Calculated properties

WTeMoO9 in P3m1, no. 156
functional: PBE
length of lattice vector a: 5.402 angstrom
c lattice constant: 6.612 angstrom
volumetric mass density: 5.481 g/cm3
mean nearest-neighbour distance: 1.906 angstrom

GaAlBi2 in P-4m2
functional: PBE
length of lattice vector a: 4.566 angstrom
c lattice constant: 6.421 angstrom
volumetric mass density: 6.383 g/cm3
mean nearest-neighbour distance: 2.790 angstrom
minimum distance from Bi to its nearest neighbors: 2.789 angstrom
largest Bi–ligand distance in the first coordination shell: 2.793 angstrom

HfTi3Si4 in Pm, Pm order with 30% unlike pairs
functional: PBEsol
length of lattice vector a: 6.559 angstrom
unit-cell parameter b: 3.655 angstrom
c lattice constant: 10.06 angstrom
volumetric mass density: 5.982 g/cm3
mean nearest-neighbour distance: 2.488 angstrom
∠(a, c) of the conventional cell: 90.06 degrees

ordered RbCaAs0.5Sb0.5 in P4mm, no. 99, (001) biaxial strain, ε = +1%
functional: PBEsol
length of lattice vector a: 5.266 angstrom
c lattice constant: 8.086 angstrom
volumetric mass density: 3.317 g/cm3
mean nearest-neighbour distance: 3.200 angstrom
minimum distance from Ca to its nearest neighbors: 2.968 angstrom
largest Ca–ligand distance in the first coordination shell: 3.123 angstrom